Calculated properties

We ran r²SCAN on BiTiRuO6 (P312) and found that its elastic constant C11 is 274 GPa, its elastic constant C12 is 125 GPa, its elastic constant C13 is 105 GPa, its elastic constant C33 is 170 GPa, its elastic constant C44 is 74.6 GPa and its elastic constant C15 is 21.4 GPa.
When LaAgAl3 (I4mm) is calculated with r²SCAN, the elastic constant C11 is 138 GPa, the elastic constant C12 is 41.6 GPa, the elastic constant C13 is 63.8 GPa, the elastic constant C33 is 122 GPa, the elastic constant C44 is 57.1 GPa and the elastic constant C66 is 52.5 GPa.
We ran r²SCAN on Sc6CoZn5 (Cmmm) and found that its elastic constant C44 is 74.5 GPa, its elastic constant C55 is 73.8 GPa and its elastic constant C66 is 30.8 GPa.
When TiIrCuZn (I-4m2) is calculated with r²SCAN, the elastic constant C11 is 216 GPa, the elastic constant C12 is 171 GPa, the elastic constant C13 is 172 GPa, the elastic constant C33 is 267 GPa, the elastic constant C44 is 88.7 GPa and the elastic constant C66 is 108 GPa.
We ran r²SCAN on TiV4W3 (P4/mmm) and found that its elastic constant C11 is 288 GPa, its elastic constant C12 is 193 GPa, its elastic constant C13 is 157 GPa, its elastic constant C33 is 335 GPa, its elastic constant C44 is 38.9 GPa and its elastic constant C66 is 86.6 GPa.
We ran r2SCAN+U on CsFeF3 (C2/c) and found that its elastic constant C44 is 16.5 GPa, its elastic constant C55 is 26.9 GPa, its elastic constant C66 is 24.0 GPa, its elastic constant C15 is -1.9 GPa, its elastic constant C25 is -2.3 GPa and its elastic constant C35 is -3.4 GPa.
We ran r²SCAN on Rb6TeO6 (R-3) and found that its elastic constant C15 is -6.6 GPa.
When C9H7BrN2O4 (P21) is calculated with r2SCAN+rVV10, the elastic constant C46 is 2.7 GPa.
When PtRhSe4 (P2/m) is calculated with r2SCAN+rVV10, the elastic constant C44 is 52.4 GPa, the elastic constant C55 is 23.1 GPa, the elastic constant C66 is 23.8 GPa, the elastic constant C15 is 0.3 GPa, the elastic constant C25 is 8.5 GPa and the elastic constant C35 is -7.0 GPa.
We ran r2SCAN+rVV10 on C9H9N3O6RbS2V (P-1) and found that its elastic constant C45 is 2.4 GPa, its elastic constant C46 is -2.1 GPa and its elastic constant C56 is 0.6 GPa.
When ZnZr6N4 (Cmcm) is calculated with r²SCAN, the elastic constant C11 is 334 GPa, the elastic constant C12 is 138 GPa, the elastic constant C13 is 117 GPa, the elastic constant C22 is 325 GPa, the elastic constant C23 is 127 GPa and the elastic constant C33 is 325 GPa.
When Ni2Pt3Zn4 (C2/m) is calculated with r²SCAN, the elastic constant C46 is -3.8 GPa.
When Sc6Co2Cu (Immm) is calculated with r²SCAN, the elastic constant C11 is 111 GPa, the elastic constant C12 is 58.4 GPa, the elastic constant C13 is 49.1 GPa, the elastic constant C22 is 111 GPa, the elastic constant C23 is 61.2 GPa and the elastic constant C33 is 114 GPa.
When Co2Ta9S6 (P-62m) is calculated with r²SCAN, the elastic constant C11 is 204 GPa, the elastic constant C12 is 96.4 GPa, the elastic constant C13 is 100 GPa, the elastic constant C33 is 238 GPa and the elastic constant C44 is 74.7 GPa.
We ran r2SCAN+rVV10 on C28H22Ag2Cl2O8 (P-1) and found that its elastic constant C45 is 0.9 GPa, its elastic constant C46 is -2.3 GPa and its elastic constant C56 is 3.3 GPa.
We ran r²SCAN on ScMgAg (P-62m) and found that its elastic constant C11 is 93.7 GPa, its elastic constant C12 is 52.6 GPa, its elastic constant C13 is 65.1 GPa, its elastic constant C33 is 70.6 GPa and its elastic constant C44 is 42.0 GPa.